Calculations on Au2Br3 (space group R-3c) with DFT (PBE) yield a formation energy of -0.05 eV/atom.
Calculations on HfCoNiSi2 (space group I-4m2, tetragonal) (-1% uniaxial strain along [110]) with PET-OMat-S (machine-learned potential) yield an energy relative to the unstrained cell of 0.914 meV/atom and a uniaxial stress, positive in tension of -2.284 GPa.
With PBE+D3(BJ), we obtain for Sn2S3Se (space group Cm, monoclinic) (+1.2% biaxial strain in the (100) plane) an energy relative to the unstrained cell of 2.767 meV/atom and a mean in-plane stress, positive in tension of 1.584 GPa.
With rSCAN, we obtain for CrCoF2Cl2 (space group Cmmm, orthorhombic) a density of states within about 0.2 eV of the Fermi level of 0.636 states/eV per atom, a spin polarisation near the Fermi level of 100 % and a largest spin moment on one atom of 3.397 μB.
Calculations on Cu3AsP2Cl2 (space group Fmm2, orthorhombic) with PBE+U yield a density of states within about 0.2 eV of the Fermi level of 0.377 states/eV per atom.
With PET-OMAD-S (machine-learned potential), we obtain for YInAl2As4 (space group P4/mmm, tetragonal) a bulk modulus of 78 GPa.
Calculations on chalcopyrite-type ZnSnSb2 (at 4 GPa) with r2SCAN meta-GGA yield a change in volume of -6.853 %.
Calculations on In2Ga2S2TeSe (space group P3m1, trigonal) with PET-MAD-S 1.6+D3(BJ) (machine-learned potential) yield an energy relative to the P31m order of 5.449 meV/atom.
With DFT (PBE), we obtain for La7Ni4B9 (space group C2/m) a net magnetic moment of 0.00 μB/atom.
With RPBE, we obtain for NaAgClBr (space group R3m, rhombohedral) a formation energy of -1.14 eV/atom.
With vdW-DF-cx, we obtain for NbSi3C2Ge2 (space group P3m1) a formation energy of 0.15 eV/atom.
With HSE06@PBE, we obtain for a nanosheet of SnZrS4 an ionization energy of 7.12 eV.